Simulation summary

Formula & Space group & Functional & Result \\
\hline
SrMg$_{2}$AuAg & Fmm2 & MACE-MPA-0 (machine-learned potential) & frequency of the highest optical mode at Γ in the computed cell 243.5 1/cm \\
Fe$_{3}$CoB$_{2}$ & Fmm2 & GGA-PBEsol & frequency of the lowest Γ-point optical mode (negative values denote imaginary frequencies) 188.9 1/cm \\